DFT results

At the HSE06 + spin-orbit coupling level, p-type transport in ordered Cd$_{0.8}$Zn$_{0.2}$O in #79 shows a highest power factor normalised by the relaxation time at 300 K of 64 ×10¹⁰ W/(m K² s), a highest power factor normalised by the relaxation time at 600 K of 120 ×10¹⁰ W/(m K² s) and a highest power factor normalised by the relaxation time at 900 K of 150 ×10¹⁰ W/(m K² s).
According to HSE06 + spin-orbit coupling, p-type transport in silver indium selenide in #33 has a (S²σ/τ)_max at T = 300 K subject to abs(S) ≥ 100 μV/K of 5.0 ×10¹⁰ W/(m K² s).
According to r2SCAN + spin-orbit coupling, conduction electrons in Mg$_2$OSe in #59 has a (S²σ/τ)_max at T = 300 K subject to abs(S) ≥ 100 μV/K of 3.5 ×10¹⁰ W/(m K² s), a (S²σ/τ)_max at T = 600 K subject to abs(S) ≥ 100 μV/K of 22 ×10¹⁰ W/(m K² s) and a (S²σ/τ)_max at T = 900 K subject to abs(S) ≥ 100 μV/K of 51 ×10¹⁰ W/(m K² s).
At the HSE06 + spin-orbit coupling level, conduction electrons in Ge$_2$O$_6$Zr in #15 shows a highest power factor normalised by the relaxation time at 300 K of 6.5 ×10¹⁰ W/(m K² s), a highest power factor normalised by the relaxation time at 600 K of 18 ×10¹⁰ W/(m K² s) and a highest power factor normalised by the relaxation time at 900 K of 26 ×10¹⁰ W/(m K² s).
At the r2SCAN + spin-orbit coupling level, p-type transport in Ca$_2$MgO$_3$ in #71 shows a highest power factor normalised by the relaxation time at 300 K of 15 ×10¹⁰ W/(m K² s), a highest power factor normalised by the relaxation time at 600 K of 40 ×10¹⁰ W/(m K² s) and a highest power factor normalised by the relaxation time at 900 K of 62 ×10¹⁰ W/(m K² s).
At the HSE06 + spin-orbit coupling level, electrons in AgInZrS4 in Imma shows a (S²σ/τ)_max at T = 300 K subject to abs(S) ≥ 100 μV/K of 2.5 ×10¹⁰ W/(m K² s) and a (S²σ/τ)_max at T = 600 K subject to abs(S) ≥ 100 μV/K of 7.1 ×10¹⁰ W/(m K² s).
According to HSE06 + spin-orbit coupling, electrons in RuP3 in P-1 has a highest power factor normalised by the relaxation time at 300 K of 8.7 ×10¹⁰ W/(m K² s), a highest power factor normalised by the relaxation time at 600 K of 21 ×10¹⁰ W/(m K² s) and a highest power factor normalised by the relaxation time at 900 K of 28 ×10¹⁰ W/(m K² s).
According to HSE06 + spin-orbit coupling, electrons in SrBr2·H2O in Pnma has a highest power factor normalised by the relaxation time at 300 K of 2.3 ×10¹⁰ W/(m K² s), a highest power factor normalised by the relaxation time at 600 K of 6.4 ×10¹⁰ W/(m K² s) and a highest power factor normalised by the relaxation time at 900 K of 13 ×10¹⁰ W/(m K² s).
According to r2SCAN + spin-orbit coupling, conduction electrons in ordered Sn$_{0.5}$Ge$_{0.5}$O$_2$ in #65 has a highest power factor normalised by the relaxation time at 300 K of 2.0 ×10¹⁰ W/(m K² s), a highest power factor normalised by the relaxation time at 600 K of 5.5 ×10¹⁰ W/(m K² s) and a highest power factor normalised by the relaxation time at 900 K of 9.8 ×10¹⁰ W/(m K² s).
According to r2SCAN + spin-orbit coupling, conduction electrons in PSbSnSr$_2$ in #11 (remark: The undoped crystal's own electrons and holes change the coefficient by 10 μV/K or more up to 10¹⁸ per cm³ at 900 K, and the second set's often at heavier doping and lower temperature too. Those values hang on the gap, and on giving electrons and holes the same relaxation time. r2SCAN usually makes a gap too narrow. HSE06 gives these bands a gap of 0.83 eV) has a highest power factor normalised by the relaxation time at 300 K of 11 ×10¹⁰ W/(m K² s), a highest power factor normalised by the relaxation time at 600 K of 27 ×10¹⁰ W/(m K² s) and a highest power factor normalised by the relaxation time at 900 K of 41 ×10¹⁰ W/(m K² s).
At the HSE06 + spin-orbit coupling level, p-type transport in Ga$_2$SSe$_2$ in #9 shows a highest power factor normalised by the relaxation time at 300 K of 5.7 ×10¹⁰ W/(m K² s), a highest power factor normalised by the relaxation time at 600 K of 17 ×10¹⁰ W/(m K² s) and a highest power factor normalised by the relaxation time at 900 K of 26 ×10¹⁰ W/(m K² s).
At the HSE06 + spin-orbit coupling level, p-type transport in germanium selenide in #166 shows a highest power factor normalised by the relaxation time at 300 K of 4.8 ×10¹⁰ W/(m K² s), a highest power factor normalised by the relaxation time at 600 K of 13 ×10¹⁰ W/(m K² s) and a highest power factor normalised by the relaxation time at 900 K of 22 ×10¹⁰ W/(m K² s).